1. TaVO5 in Pnma, Cr substituting for V, 1 in 4: PBE0-1/3 theoretical electronic gap between occupied and empty levels 3.693 eV, net magnetic moment of the simulation cell (spin only) 1 μB, highest spin moment of any atom 0.969 μB
2. Sc2O in I4_1/amd, (100)-oriented surface, d_slab = 10.9 Å: r²SCAN+D3(BJ)-ATM work function 2.62 eV
3. Ni2Pt3Co2Fe in P4mm, (110)-oriented surface, d_slab = 9.4 Å: SOGGA work function 5.09 eV
4. Mo2Nb2CN3 in P2/m, (110)-oriented surface, d_slab = 12.7 Å: r2SCAN meta-GGA N(E) within ~0.2 eV of EF 0.452 states/eV per atom
5. Nb2PtSi2 in P4/mbm: HSE06 hybrid DFT N(E) within ~0.4 eV of EF 0.427 states/eV per atom
6. ZnHgMg2S4 in P3m1, (11-20)-oriented surface, d_slab = 8.0 Å: GGA-PBEsol ionization potential (IP) 6.13 eV
7. ZnMgS2 in Cm: HSE06 hybrid DFT directional harmonic mean hole mass ⟨1/mh*⟩⁻¹ 0.566 m_0
8. Ni5Mg3O8 in R-3m, aluminum replacing nickel (site 1 of 3), sublattice concentration 1/10: GGA-PBEsol (remark: not the ground state; doubtful: the cells may be in different spin or electronic states, so their differences needn't come from the stated change) N(E) within ~0.4 eV of EF 0.248 states/eV per atom, spin polarization near the Fermi level -80.52 %, net magnetic moment of the simulation cell (spin only) 17 μB